{"compound": "cubic ReSTe", "space_group": "F-43m, no. 216", "method": "DFT (PBE)", "remark": "doubtful: it includes the strain energy of another functional's geometry", "heat of formation [eV atom⁻¹]": -0.35}
{"compound": "CdZnSe2", "space_group": "P3m1", "system": "P substituting for Se (next to 3 Cd and 1 Zn), 1 in 18", "method": "r2SCAN meta-GGA", "a [Å]": 4.134, "length of lattice vector c [Å]": 6.900, "average distance from the dopant site to its 4 nearest neighbors [Å]": 2.441, "lattice volume change on a per-atom basis [%]": -0.780}
{"compound": "rhombohedral AlGa2InO6", "space_group": "R3, no. 146", "system": "Sn-on-In substitution (SnIn), on 1 of 4 sublattice sites", "method": "DFT (PBEsol)", "a [Å]": 5.086, "length of lattice vector c [Å]": 13.62, "average distance from the dopant site to its 6 nearest neighbors [Å]": 2.169, "lattice volume change on a per-atom basis [%]": 0.921}
{"compound": "ZrNCl", "system": "I substituting for Cl in a sheet, 1 in 8", "method": "DFT (PBE)", "remark": "doubtful", "EA [eV]": 4.66}
{"compound": "rhombohedral InN5Sc4", "space_group": "R-3m, no. 166", "system": "neutral vacancy on the N sublattice (VN) (site 2 of 3), 30 atoms per supercell, pure elements as reference", "method": "rev-vdW-DF2", "remark": "doubtful: it includes the strain energy of another functional's geometry", "formation enthalpy [eV]": 2.09}
{"compound": "cubic BaCuH6In", "space_group": "F-43m, no. 216", "method": "MACE-MPA-0 (machine-learned potential)", "average volume per atom [Å3/atom]": 13.0}
{"compound": "HgZn2SeTe2", "space_group": "Imm2", "method": "PET-MAD-S 1.6 (machine-learned potential)", "VRH shear modulus G [GPa]": 21.39, "Young's modulus (Voigt–Reuss–Hill average) [GPa]": 55.78}
{"compound": "cubic Ta (tantalum)", "space_group": "Im-3m, no. 229", "system": "neutral Ta vacancy (VTa), periodic cell with 32 atoms", "method": "DFT (PBE)", "average outward movement of the atoms coordinating the defect site [Å]": -0.151, "max. displacement of host atoms [Å]": 0.151}